DFT results

oxygen atom at a regular site near the amorphous Al2O3/amorphous In3GaZn2O8 interface, 0.4 Å into the amorphous Al2O3 from interface 1, total charge +1, reaction: O-H → H on another O, sought towards the channel's middle; HISS (remark: one path at one site in one model; may include a change elsewhere in the stack; not checked against measurements); forward reaction barrier: 0.05 eV; reverse energy barrier: 1.13 eV; total-energy change from initial to final state: -1.08 eV
regular Si-O bond near the interface of monoclinic HfO2(001) on amorphous SiO2, 0.6 Å into the amorphous SiO2 from interface 1, total charge 0, reaction: Si-O + H2O → Si-OH + H-O; r2SCAN meta-GGA (remark: one path at one site in one model; the bonds that change differ from those named; not checked against measurements); forward reaction barrier: 1.44 eV; reverse energy barrier: 1.42 eV; total-energy change from initial to final state: 0.02 eV
V_O near the a-Al2O3/a-SiO2 interface, 2.1 Å into the amorphous Al2O3 from interface 1, total charge +1, reaction: H in the O vacancy → the vacancy + H on a nearby anion; HSE06 hybrid DFT (remark: one path at one site in one model; not checked against measurements); forward reaction barrier: 2.97 eV
an O vacancy near the interface of amorphous HfO2 on amorphous InGaZn4O7, 0.2 Å into the amorphous HfO2 from interface 1, total charge +2, reaction: H in the O vacancy + H on a nearby anion → the vacancy + H2; HSE06 hybrid DFT (remark: one path at one site in one model; may include a change elsewhere in the stack; not checked against measurements); forward reaction barrier: 1.02 eV; reverse energy barrier: 1.20 eV; total-energy change from initial to final state: -0.19 eV
O vacancy near the a-Al2O3/c-In2O3(001) (bixbyite) interface, 0.0 Å into the bixbyite In2O3 from interface 1, total charge +1, reaction: H in the O vacancy → the vacancy + H on a nearby anion; HISS (remark: one path at one site in one model; not checked against measurements); forward reaction barrier: 2.17 eV
SiO2 on strained Si0.5Ge0.5(001), lattice-matched in-plane to Si, Si dangling bond (backed by two Si and one Ge, a centre of the Pb family) near the interface, 0.9 Å into the Si0.5Ge0.5 from interface 1, total charge 0, reaction: Si• + H2 → Si-H + H; HISS (remark: one path at one site in one model; the released atom ends up bonded, not free; the reactants have a lower arrangement; the same calculation in HSE06 missed its lab check); forward reaction barrier: 1.07 eV
trivalent Si center back-bonded to two Si atoms and one O atom near the interface of Si(001)/SiO2/HfO2, 0.6 Å into the Si from interface 1, the upper (001) face of Si against SiO2, total charge 0, reaction: Si• + H2S → Si-SH + H; r2SCAN meta-GGA (remark: one path at one site in one model; the released atom ends up bonded, not free; more than one step, with one saddle converged; not checked against measurements); forward reaction barrier: 0.27 eV; reverse energy barrier: 1.32 eV
regular Si-O bond near the interface of SiO2 on Si(001), 0.7 Å into the amorphous SiO2 from interface 1, total charge 0, reaction: among the atoms of Si-O + H2O, a step that breaks O-H and forms Si-O and O-H; RPBE (remark: one path at one site in one model; a more direct path may be much lower; the reactants have a lower arrangement; not checked against measurements); forward reaction barrier: 0.97 eV
V_O near the a-HfO2/a-InGa3Zn2O8 interface, 0.7 Å into the amorphous InGa3Zn2O8 from interface 2, total charge +1, reaction: H in the O vacancy → the vacancy + H on a nearby anion; HSE06 hybrid DFT (remark: one path at one site in one model; may include a change elsewhere in the stack; not checked against measurements); forward reaction barrier: 1.15 eV
dangling bond on a silicon atom with two nitrogen and one oxygen nearest neighbors, in the vicinity of the Si4O5N2/Si(001) interface, 1.9 Å into the amorphous Si4O5N2 from interface 1, total charge 0, reaction: Si• + H2 → Si-H + H; r2SCAN+rVV10 (remark: one path at one site in one model; not checked against measurements); forward reaction barrier: 0.61 eV; reverse energy barrier: 0.11 eV; total-energy change from initial to final state: 0.51 eV
near-interfacial oxygen vacancy in the Al2O3/GaN(0001) system, 1.1 Å into the amorphous Al2O3 from interface 1, the Ga face, (0001), of GaN against Al2O3, total charge +1, reaction: H in the O vacancy → the vacancy + H on a nearby anion; r2SCAN meta-GGA (remark: one path at one site in one model; not checked against measurements); forward reaction barrier: 1.89 eV; reverse energy barrier: 0.62 eV; total-energy change from initial to final state: 1.26 eV
unsaturated bond on a Ge atom bonded to three other Ge atoms, close to the interface of GeO2 on Ge(001), 1.5 Å into the Ge from interface 2, total charge 0, reaction: Ge-H → bare Ge + H on a nearby anion; r2SCAN meta-GGA (remark: one path at one site in one model; not checked against measurements); forward reaction barrier: 0.64 eV; reverse energy barrier: 0.16 eV; total-energy change from initial to final state: 0.48 eV
V_O near the interface of orthorhombic Hf0.5Zr0.5O2 with its (100) face on amorphous SiO2, 0.3 Å into the orthorhombic Hf0.5Zr0.5O2 from interface 1, total charge +2, reaction: H in the O vacancy + H on a nearby anion → the vacancy + H2; HSE06 hybrid DFT (remark: one path at one site in one model; an end point may not be fully relaxed; more than one step, with one saddle converged; not checked against measurements); forward reaction barrier: 0.23 eV
Si₃≡C• defect near the nitrided SiO2/4H-SiC interface on the (0001) and (000-1) faces, 0.9 Å into the 4H-SiC from interface 2, the C face, (000-1), of 4H-SiC against nitrided SiO2, total charge 0, reaction: C• + H2 → C-H + H; LC-ωPBE (remark: one path at one site in one model; the same calculation in HSE06 missed its lab check); forward reaction barrier: 0.23 eV; reverse energy barrier: 0.25 eV; total-energy change from initial to final state: -0.02 eV
a Si dangling bond (backed by three N) near the interface of Si3N4 on the polar faces of GaN, 1.0 Å into the amorphous Si3N4 from interface 2, the N face, (000-1), of GaN against Si3N4, total charge 0, reaction: Si• + HF → Si-F + H; HSE06 hybrid DFT (remark: one path at one site in one model; the released atom ends up bonded, not free; not checked against measurements); forward reaction barrier: 0.27 eV
V_O near the a-HfO2/a-InGaZnO4 interface, 2.6 Å into the amorphous InGaZnO4 from interface 2, total charge 0, reaction: the O vacancy + H2 → 2 H on its cations; RPBE (remark: one path at one site in one model; not checked against measurements); forward reaction barrier: 0.58 eV; reverse energy barrier: 0.73 eV; total-energy change from initial to final state: -0.15 eV